DFT results

ice VIII (H$_{2}$O) by rev-vdW-DF2 → crystal density 1.58 g/cm^3, decomposition energy (negative if stable) 24 meV atom⁻¹ [observed: density = 1.5 g/cm³ (ice VIII, 98 K, quenched, metastable at 1 atm, X-ray diffraction)]
NiCr2Se4 [C2/m] by r2SCAN meta-GGA → crystal density 6.04 g/cm^3, decomposition energy (negative if stable) 0 meV atom⁻¹, cohesive energy (E$_{coh}$) 3.80 eV/atom
CrTiO$_{3}$ [Pna2$_{1}$] by r2SCAN+U → crystal density 4.96 g/cm^3
Nb$_{3}$O$_{7}$Cl [Pnma] by r2SCAN meta-GGA → crystal density 4.31 g/cm^3, decomposition energy (negative if stable) -14 meV atom⁻¹, cohesive energy (E$_{coh}$) 6.44 eV/atom
ZrSnS$_{4}$ [P$\bar{3}$m1] by r2SCAN+rVV10 → crystal density 4.09 g/cm^3, decomposition energy (negative if stable) 0 meV atom⁻¹, cohesive energy (E$_{coh}$) 4.78 eV/atom
Th$_{2}$IrC$_{2}$ [I4/mmm] by vdW-DF3-opt2 → crystal density 12.60 g/cm^3, decomposition energy (negative if stable) 105 meV atom⁻¹, DOS at the Fermi level 1.03 per eV per atom
rhombohedral NaAsF$_{6}$ [R$\bar{3}$] by r2SCAN meta-GGA → crystal density 3.24 g/cm^3, decomposition energy (negative if stable) -184 meV atom⁻¹, cohesive energy (E$_{coh}$) 3.74 eV/atom
YBS3 [R32] by r2SCAN+rVV10 → crystal density 2.93 g/cm^3, decomposition energy (negative if stable) 132 meV atom⁻¹, cohesive energy (E$_{coh}$) 5.30 eV/atom
CdNiF$_{6}$ [R$\bar{3}$] by r2SCAN+U → crystal density 5.43 g/cm^3, decomposition energy (negative if stable) 60 meV atom⁻¹
NaMgPtH$_{6}$ [F$\bar{4}$3m] by r2SCAN meta-GGA → crystal density 5.19 g/cm^3, cohesive energy (E$_{coh}$) 2.74 eV/atom, DOS at the Fermi level 0.19 per eV per atom
BaAg$_{2}$InSn [I4mm] by r2SCAN meta-GGA → crystal density 7.17 g/cm^3, decomposition energy (negative if stable) 16 meV atom⁻¹, cohesive energy (E$_{coh}$) 3.09 eV/atom, DOS at the Fermi level 0.41 per eV per atom
KAuO2 [Pmmm] by r2SCAN+rVV10 → crystal density 7.23 g/cm^3, decomposition energy (negative if stable) -124 meV atom⁻¹, cohesive energy (E$_{coh}$) 3.55 eV/atom [observed: density = 7.06 g/cm³ (X-ray powder diffraction)]